Calculated properties

| Crystal | Symmetry | Theory | Remark | ΔHf [eV per atom] |
|---|---|---|---|---|
| MgSnO3 | Cmcm | LDA | - | -2.38 |
| Mg2ScAu | P4mm | PET-OMat-S (machine-learned potential) | - | -0.41 |
| GdPdZn2Al | Imm2 | PBEsol | - | -0.54 |
| Mg2CdPt3Zn2 | Immm | r2SCAN | - | -0.62 |
| AgZn2GaSe4 | I-42m | PBEsol | - | -0.53 |
| ordered GaP0.2As0.8 | I-4m2 | LDA | doubtful: it includes the strain energy of another functional's geometry | -0.32 |
| BeCuGaSe3 | Cm | r2SCAN | - | -0.67 |
| ordered Zn0.5Cd0.5S0.25Se0.5Te0.25 | Cm | PBEsol | - | -0.56 |